Simulation summary

Calculations on Ga1 Sb1 Sr1 (space group No. 156) with RPA@r2SCAN yield an enthalpy of formation of -0.71 eV per atom. With SevenNet-l3i5 (machine-learned potential), we obtain for Al5 Ti1 (space group No. 8) an enthalpy of formation of -0.22 eV per atom. Calculations on C2 Si1 W1 (space group No. 160) with r2SCAN+SOC yield an enthalpy of formation of 0.25 eV per atom. With r2SCAN+rVV10+SOC, we obtain for As1 Br2 Cd2 S4 Sb1 (space group No. 8) an enthalpy of formation of -0.68 eV per atom. With BEEF-vdW, we obtain for Nb1 Pd2 Ti3 (space group No. 123) an enthalpy of formation of -0.33 eV per atom. Calculations on Al3 Pd2 Rh1 (space group No. 164) with TM yield an enthalpy of formation of -0.88 eV per atom. With PBEsol, we obtain for Cs1 F7 Lu2 (space group No. 65) an enthalpy of formation of -3.84 eV per atom. Calculations on Pt1 Ta1 (space group No. 123) with MS2 (remark: doubtful: it includes the strain energy of another functional's geometry) yield an enthalpy of formation of -0.66 eV per atom. Calculations on O5 Se1 Ti6 (space group No. 189) with MACE-MPA-0 (machine-learned potential) yield an enthalpy of formation of -2.05 eV per atom. Calculations on K1 Li2 P1 (space group No. 225) with r2SCAN yield an enthalpy of formation of -0.51 eV per atom. With PBEsol, we obtain for Ba6 Hf1 O8 (space group No. 225) an enthalpy of formation of -2.83 eV per atom. Calculations on Ge4 Si3 Sn5 (space group No. 156) with WC (remark: doubtful: it includes the strain energy of another functional's geometry) yield an enthalpy of formation of 0.13 eV per atom. With HSE06, we obtain for Au6 Ca2 Li1 Mg3 (space group No. 65) an enthalpy of formation of -0.59 eV per atom. With PBEsol, we obtain for Ni2CuGa (space group I4/mmm) an enthalpy of formation of -0.30 eV per atom. With LDA, we obtain for Rh1 Si2 (space group No. 225) an enthalpy of formation of -0.57 eV per atom. Calculations on ordered Sc₀.₈In₀.₂N (space group No. 71) with LDA yield an enthalpy of formation of -1.84 eV per atom. With PBEsol, we obtain for As3 Mg3 W1 (space group No. 63) an enthalpy of formation of -0.05 eV per atom. Calculations on LaTaC2 (space group R-3m) with LDA yield an enthalpy of formation of -0.22 eV per atom. With HSE06, we obtain for MoNi6In (space group P4/mmm) (remark: doubtful: it includes the strain energy of another functional's geometry) an enthalpy of formation of 0.04 eV per atom. With SOGGA11, we obtain for Al1 Ni1 P1 (space group No. 216) an enthalpy of formation of -0.59 eV per atom. With HSE06, we obtain for K1 O5 P1 Zr1 (space group No. 15) (remark: doubtful: it includes the strain energy of another functional's geometry) an enthalpy of formation of -2.88 eV per atom. Calculations on Al5 Co4 Ru1 (space group No. 123) with SOGGA yield an enthalpy of formation of -0.61 eV per atom. Calculations on Cd2Hg2SeSTe2 (space group Pm) with PET-OMat-S (machine-learned potential) yield an enthalpy of formation of -0.33 eV per atom. Calculations on Mo3Ag (space group Immm) with HSE06 yield an enthalpy of formation of 0.55 eV per atom.